Simulation summary

Calculations on O vacancy in the vicinity of the a-In$_{2}$O$_{3}$/a-HfO$_{2}$ interface (4.1 Å into the amorphous HfO2 from interface 1, at a site bonded to 4 Hf) with TASK (remark: one site in one model; one charge is only metastable; the defect moves or rebonds away from this site; a lower structure may be missing; the same calculation in HSE06 missed its lab check) yield a transition level above valence band of amorphous In2O3 (+2/0) of 3.64 eV.